- the gas-phase reaction Al(CH3)3 + Si(OH)(CH3)(OSiH3)2 → Al(OSi(CH3)(OSiH3)2)(CH3)2 + CH4, second reactant: a molecular model of a silanol beside a methyl; surface modeled: a low-k organosilicate: r2SCAN-D4//ωB97X-D3(BJ) (remark: not checked against measurements) activation enthalpy at 298 K (from separated reactants, singlet path) -47.1 kJ/mol
- reaction cyclo[CH(SiCl2)CHCHCHCH]* → (Cp)* + SiCl2* on Ni/Si-terminated NiSi(111): optB88-vdW//rev-vdW-DF2 (remark: not checked against measurements) reaction energy (each species adsorbed separately) -0.30 eV
- the gas-phase abstraction Al(C2H5)3 + OH → Al(C2H4)(C2H5)2 + H2O: ωB97M-V//ωB97X-D3(BJ) Eckart tunneling factor at the highest transition state (100 °C) 1, Eckart tunneling factor at the highest transition state (200 °C) 1, Eckart tunneling factor at the highest transition state (300 °C) 1, Eckart tunneling factor at the highest transition state (400 °C) 1
- elementary step cyclo[C(C(CH2)2)CHCHC(CH3)CHCH]* + O* -> cyclo[C(C(CH2)2)CCHC(CH3)CHCH]* + OH* on the Ru(10-15) surface: rev-vdW-DF2 (remark: this method missed its lab check) activation barrier from the separately adsorbed reactants 1.70 eV
- Au⁺ + H⁻ ion-pair channel in gas-phase electron–AuH collisions: PBE0-D3(BJ)//ωB97X-D3(BJ) (remark: not checked against measurements) thermochemical threshold energy at 0 K 11.64 eV
- rhombohedral antimony(III) telluride (space group R-3m, no. 166), Zr at the Sb position, chemical potentials referenced to the elemental phases: rev-vdW-DF2 with HSE06 band edges (remark: an unsure finite-size correction; not checked against measurements) formation energy with Fermi level in mid gap -1.76 eV, most stable charge with Fermi level in mid gap 1 e
- 4H-SiC(0001) with a single hydrogen atom chemisorbed on each first-layer Si atom, etch step (*C)3SiH + H2O(g) → (*C)3Si(OH) + H2(g) (H2O replacing H), 0.98 nm² supercell: transition-state theory on rev-vdW-DF2//r2SCAN+rVV10 (remark: r2SCAN+rVV10 missed its lab check on barriers; on the hexagonally stacked one of this polytype's two terraces) log10 of the rate of crossing the barrier in s⁻¹ (from the gas at 1 Torr, per free site, 25 °C) -22.3, log10 of the rate of crossing the barrier in s⁻¹ (from the gas at 1 Torr, per free site, 250 °C) -11.8, log10 of the rate of crossing the barrier in s⁻¹ (from the gas at 1 Torr, per free site, 600 °C) -6.1, log10 of the rate constant of crossing the barrier in s⁻¹ (from the adsorbed state, 25 °C) -16.2
- amorphous InGaZnO4 (cooled at 3 K/ps), In atom (bonded to 6 O; 2.66 Å from the defect) at interstitial H (charge +1; as a hydroxyl; nearest metals Zn at 2.4 Å, In at 2.6 Å, In at 2.7 Å, In at 2.8 Å and In at 2.8 Å): HSE06 on r2SCAN geometries (remark: such values missed their lab check, which had only other elements; a learned potential made the glass) quadrupole coupling C_Q of ¹¹⁵In -186 MHz
- amorphous Ta2O5 with 4.7 OH/nm², reaction O-H* + Ru(tmm)(CO)3 → O-Ru(CO)3(tmm·H)* (Ru(tmm)(CO)3 = tricarbonyl(trimethylenemethane)ruthenium) at a full inhibitor layer of trimethoxy(propyl)silane (bound by Si(nPr)(OMe)3 + H* → SiC5H13O2* + CH4O; 1.6 per nm²), 1.27 nm² surface unit cell: HSE06-D3(BJ)//r2SCAN+rVV10 (remark: not checked against measurements; a higher saddle may lie on the way; an unconfirmed saddle; one patch of a glass that a learned potential made; the slab has a lower form) transition-state energy (relative to the separated reactants) 0.79 eV, activation barrier (from the adsorbed state) 1.53 eV, shift of the transition-state energy by the inhibitor (inhibited less uninhibited surface, each at its best site) 0.65 eV
- BH3 on the (110) surface of molybdenum: RPBE//rev-vdW-DF2 (remark: the same calculation in rev-vdW-DF2 missed its lab check on binding energies) harmonic free energy of adsorption at 10 Pa (200 °C) -1.24 eV, harmonic free energy of adsorption at 10 Pa (300 °C) -0.99 eV, harmonic free energy of adsorption at 10 Pa (400 °C) -0.74 eV
- oxygen vacancy (V_O) close to the interface between amorphous HfO2 and amorphous In3GaZn2O8, 2.9 Å into the amorphous In3GaZn2O8 from interface 1, total charge 0, reaction: the O vacancy + H2 → 2 H on its cations: r2SCAN + transition-state theory with a kT/h prefactor (remark: one path at one site in one model; the reactants have a lower arrangement; not checked against measurements) log10 of the zero-point-corrected forward rate per second (at 125 °C) 0.4, log10 of the zero-point-corrected forward rate per second (at 400 °C) 5.8
- reaction NiCp(NO)(g) + Si2H6(g) → NiSi2(s) + CpH(g) + 5/2 H2(g) + NO(g): ωB97M(2) with measured sublimation enthalpies and rev-vdW-DF2's formation energy of the solid (remark: the same calculation in ωB97M-V missed its lab check) reaction enthalpy at 298 K -0.35 eV
- wurtzite gallium nitride, Mo in an interstitial position, net spin moment: 2 μB for charge +2, 1 μB for charge +1: HISS (remark: such values missed their lab check) vertical emission energy if radiative (electron capture at charge +2) 0.48 eV, vertical photoionization energy (electron release from charge +1) 1.93 eV, vertical emission energy if radiative (hole capture at charge +1) 2.13 eV, vertical photoionization energy (hole release from charge +2) 3.58 eV
- the reaction SiH3SiHSiH3* → SiH3SiH* + SiH3* on Si-terminated C49-TiSi2(021) (axes a < c < b): rev-vdW-DF2 (remark: this method missed its lab check; the saddle has no imaginary mode on a rigid slab) activation barrier from the adsorbed reactant 0.37 eV
- C15 NaAu2, crystal structure from r2SCAN: r2SCAN + Boltzmann transport with a constant mean free path (remark: this method missed its lab check; the bands' parts of the mean Hall coefficient nearly cancel, so unequal scattering could change even its sign) ordinary weak-field Hall coefficient at 295 K (negative if electron-like) -1.59 ×10⁻¹⁰ m³/C
- rutile TiO2 with 1 Lu for Ti and 1 interstitial H in 8 formula units, lowest arrangement found, stress-free, space group P1, the ideal rutile cell's axes a ≤ b, single domain at 0 K and fixed strain: PBEsol (remark: the same calculation in r2SCAN+rVV10 missed its lab check; undoped rutile TiO2 comes out much too soft) permittivity between fields of ±1 MV/cm (along c) 88.1, polarization induced by 1 MV/cm (along c, in the stiffer sense) 7.43 μC/cm², energy density stored at 1 MV/cm (along c, in the stiffer sense) 3.65 J/cm³, polarization induced by 1 MV/cm (along c, in the softer sense) 7.99 μC/cm², energy density stored at 1 MV/cm (along c, in the softer sense) 4.01 J/cm³
- Si28B24N54C8H10 model of amorphous SiBCN with 8 at.% hydrogen, reaction B-N + H2O → B-OH + H-N of one molecule with one B-N bond, at one 1.44 Å bond picked for a low product, with the attacked B bonded to 2 N and 1 C, and the leaving N to 1 H and 2 B at angles of 104° and 114° to the bond: r2SCAN+rVV10 (remark: barely checked against measurements; the glass is a bond-switching model; this glass's gap and easiest reactions may be those of defects; probably about 0.2 eV too low, to judge by coupled cluster on molecules) transition-state energy (relative to the free gas and the empty glass) 1.13 eV, activation barrier (from the molecule's lowest state beside the bond) 1.37 eV
- amorphous mixed oxide of indium, gallium and zinc in the atomic proportions 5:1:6, O atom (bonded to 3 In; 3.16 Å from the defect) at an O vacancy (charge 0; the missing O was bonded to 2 In and 2 Zn; nearest metals In at 1.4 Å, Zn at 2.2 Å, Zn at 2.6 Å, Zn at 2.6 Å and In at 2.7 Å): HSE06 on r2SCAN geometries (remark: such values missed their lab check; a learned potential made the glass) quadrupole coupling C_Q of ¹⁷O 5.02 MHz
- gas-phase reaction CH3C(CH2)CCH → CH2CCCH + CH3: a collision-limit estimate on ωB97M-V//PBE0-D3(BJ) with Lindemann falloff (remark: not checked against measurements) log10 of an upper bound on the rate constant in s⁻¹ (300 °C, in 100 Pa of N2) -15.9
- quartz (silica) (space group P3_221, no. 154), Al at the Si position neighboring Al at the Si position, charge -1, spin 1/2, about C1 symmetry, nucleus: Si with 4 O at 1.58 to 1.62 Å, 3.47 Å from the atom with the most spin: r2SCAN on HSE06 geometries (remark: the isotropic part lacks core polarization) isotropic ²⁹Si hyperfine coupling a 1.24 MHz, axial ²⁹Si hyperfine coupling b (A∥ = a + 2b) -0.33 MHz
- the reaction SiClOC(CH3)(CHC(CH3)(O))* → acac* + SiCl* on Sc/Si-terminated ScSi(010) (axes c < a < b), acac: acetylacetonate: harmonic transition-state theory on r2SCAN+rVV10//rev-vdW-DF2 (remark: the same calculation in rev-vdW-DF2 missed its lab check on barriers; the program warned about an electronic state; a bond is so stretched that an adsorbate may be little more than its pieces; the path may rise further; only an estimate, as no saddle converged; further bonds break past the saddle) log10 of the backward rate constant in s⁻¹ (300 °C, per site at unit coverages) 6.3
- amorphous In-Ga-Zn oxide (In:Ga:Zn = 1:1:4), O atom (bonded to 1 In and 3 Zn; 3.73 Å from the defect) at interstitial H (charge +1; as a hydroxyl; nearest metals In at 2.5 Å, Zn at 2.5 Å, Zn at 2.5 Å, Zn at 2.7 Å and In at 2.8 Å): r2SCAN (remark: not checked against measurements; a learned potential made the glass; includes a lasting rearrangement of the glass; without the cell's charged background, about 0.2 eV higher per unit of positive charge; with the core hole its sign may differ) initial-state O 1s binding-energy shift (relative to its element's mean in the defect-free film) 0.13 eV, initial-state O 1s binding-energy shift (relative to the same atom without the defect) 0.07 eV
- (111) surface of TiN with a full oxygen overlayer where the next nitrogen layer would lie and hydrogen on every third oxygen atom, N atom (in C6H20N3Sn, which has no bond to the surface; bonded to 2 C and Sn) of reacted Sn(NMe2)4 (split into C6H20N3Sn (with H2 from the slab, with no bond to the surface) and C2H7N (with H from the slab, with no bond to the surface)), adsorbate coverage of 1.08 per nm²: PBEsol ΔSCF on r2SCAN+rVV10 geometries (remark: not checked against measurements; an idealized termination; other products may be lower; the hole is probably overscreened in this small cell; a charge-transfer final state, so the main line may lie higher) core-level N 1s binding-energy shift (relative to N bonded to 2 C and Sn in gaseous Sn(NMe2)4, after adding the adsorbate-free surface's work function) -1.24 eV
- sp²-bonded a-BN with one extra Sn atom, for q = 0, averaged over cells with only the lowest-energy site of each counted: r2SCAN (remark: not checked against measurements; the glass is a bond-switching model; the guest binds to a flaw of the glass in some cells; an electronic state is unsure; the glass settled further in some cells) solution energy (against bulk Sn) 0.86 eV, solution energy (against a free Sn atom) -2.27 eV